Simulation summary

* dried amorphous SiO2 surface exposing strained Si sites (free OH density 1.4 nm⁻²), MoO2Cl2 adsorbed on a full inhibitor layer of butanethiol (bound by BuSH → C4H9S* + H*; 0.7 per nm²), 1.45 nm² cell: optB88-vdW//r2SCAN+rVV10 (remark: not checked against measurements; one patch of a glass that a learned potential made; the slab has a lower form) molecular E_ads, negative for exothermic adsorption -0.74 eV
* amorphous Si3N4 with 4.3×10¹⁴ cm⁻² NH2 and 4.3×10¹⁴ cm⁻² NH, TaCl5 adsorbed, 1.16 nm² cell: optB88-vdW//r2SCAN+rVV10 (remark: not checked against measurements; includes a surface proton's move; one patch of a glass that a learned potential made; the slab has a lower form) molecular E_ads, negative for exothermic adsorption -1.99 eV
* bare Ru(0001), triethylaluminium adsorbed on a full inhibitor layer of aniline (bound by aniline → C6H6N* + ½ H2; 1.9 per nm²), less one molecule per cell,, 1.57 nm² cell: r2SCAN+rVV10 (remark: not checked against measurements) molecular E_ads, negative for exothermic adsorption -2.70 eV
* bare Mo(110) slab, MoO2Cl2 adsorbed on a full inhibitor layer of benzaldehyde (bound by benzaldehyde → C7H5O* + ½ H2; 2.0 per nm²), 1.54 nm² cell: rev-vdW-DF2//r2SCAN+rVV10 (remark: not checked against measurements) molecular E_ads, negative for exothermic adsorption -2.24 eV
* amorphous HfO2 with 6.7 OH per nm², dichlorobis(cyclopentadienyl)hafnium adsorbed on a full inhibitor layer of aniline (bound by aniline + OH* → C6H6N* + H2O; 4.2 per nm²), less one molecule per cell,, 1.19 nm² cell: rev-vdW-DF2//r2SCAN+rVV10 (remark: not checked against measurements; one patch of a glass that a learned potential made) molecular E_ads, negative for exothermic adsorption -0.77 eV
* a-Al2O3 with a surface OH coverage of 7.2 per nm², MoO2Cl2 adsorbed on a full inhibitor layer of methanethiol (bound by MeSH + OH* → CH3S* + H2O; 4.5 per nm²), 1.11 nm² cell: optB88-vdW//r2SCAN+rVV10 (remark: not checked against measurements; includes a rearrangement of the surface; one patch of a glass that a learned potential made; the slab has a lower form) molecular E_ads, negative for exothermic adsorption -1.16 eV
* clean TiN(100), ZrCl4 adsorbed on a full inhibitor layer of butanethiol (bound by BuSH → C4H9S* + ½ H2; 5.6 per nm²), less one molecule per cell,, 1.78 nm² cell: optB88-vdW//r2SCAN+rVV10 (remark: not checked against measurements; its electronic state is in doubt; the reference layer relaxed to a lower form) molecular E_ads, negative for exothermic adsorption -0.50 eV
* bare W(110) slab, H2O adsorbed on a full inhibitor layer of methanesulfonic acid (bound by MeSO3H → CH3SO3* + ½ H2; 6.1 per nm²), 1.48 nm² cell: rev-vdW-DF2//r2SCAN+rVV10 (remark: r2SCAN+rVV10 missed its lab check on layers' densities and losses; includes a rearrangement of the surface) molecular E_ads, negative for exothermic adsorption -1.39 eV
* silicon (100) surface, 2×1 dimer reconstruction, with one hydrogen atom on each dimer atom, MoOCl4 adsorbed, 1.18 nm² cell: optB88-vdW//r2SCAN+rVV10 (remark: not checked against measurements; an electron probably moves on adsorption) molecular E_ads, negative for exothermic adsorption -0.92 eV
* amorphous TiO2 with 4.1 OH per nm², HfCl4 adsorbed on a full inhibitor layer of aniline (bound by aniline + OH* → C6H6N* + H2O; 2.7 per nm²), less one molecule per cell,, 1.46 nm² cell: r2SCAN+rVV10 (remark: not checked against measurements; one patch of a glass that a learned potential made) molecular E_ads, negative for exothermic adsorption -2.39 eV
* AlN(0001) with 0.75 ML NH2 + 0.25 ML NH3 on the surface Al atoms, Mo(CO)6 adsorbed, 1.00 nm² cell: HSE06-D3(BJ)//r2SCAN+rVV10 (remark: not checked against measurements; the polar slab has an unscreened field) molecular E_ads, negative for exothermic adsorption -0.48 eV
* a-Ta2O5 with a surface OH coverage of 4.7 per nm², tetrakis(dimethylamido)hafnium adsorbed on a full inhibitor layer of butanethiol (bound by BuSH + OH* → C4H9S* + H2O; 3.1 per nm²), 1.27 nm² cell: optB88-vdW//r2SCAN+rVV10 (remark: not checked against measurements; one patch of a glass that a learned potential made; the slab has a lower form) molecular E_ads, negative for exothermic adsorption -1.68 eV
* bare Cu(111), RuO4 adsorbed on a full inhibitor layer of pyridine (bound by pyridine → C5H4N* + ½ H2; 4.7 per nm²), 1.48 nm² cell: optB88-vdW//r2SCAN+rVV10 (remark: not checked against measurements; the inhibitors move aside, over an unknown barrier) molecular E_ads, negative for exothermic adsorption -1.85 eV
* bare Co(0001) slab, (cyclopentadienyl)trimethoxohafnium adsorbed, 0.84 nm² cell: r2SCAN+rVV10 (remark: crowded by its periodic images) molecular E_ads, negative for exothermic adsorption -2.08 eV